a freestanding HfO2 membrane with (001) faces and 3 cation layers, derived from the polar oIII polymorph (Pca2_1) (polar axis c, bare) was studied in HSE06 on r2SCAN+rVV10 geometries (remark: not checked against measurements), where its E_rel of the parent crystal (reference: bulk monoclinic P21/c) equals 72.4 meV per cation. Within PBEsol on r2SCAN+rVV10 geometries, a freestanding ZrO2 membrane with (111) faces and 5 cation layers, derived from the polar oIII polymorph (Pca2_1) (polar axis c, with 4 × (O replaced by 2 F) on each face per 46 Å² cell) (remark: not checked against measurements) is found to have an E_rel of the parent crystal (reference: bulk monoclinic P21/c) of 52.3 meV per cation and a vacuum level on the side the polarization points toward minus that on the opposite side of -0.62 eV. Within LDA on r2SCAN+rVV10 geometries, a free-standing (001) film of 6 cation layers cut from polar orthorhombic (Pca21) Hf0.5Zr0.5O2 (polar axis c, Hf and Zr in alternate planes, 1×2 cell, with 3 × (OH⁻ added on the positive face and H⁺ added on the negative face) per 53 Å² cell) (remark: not checked against measurements) is found to have an E_rel of the parent crystal (reference: bulk monoclinic P21/c) of 43.9 meV per cation.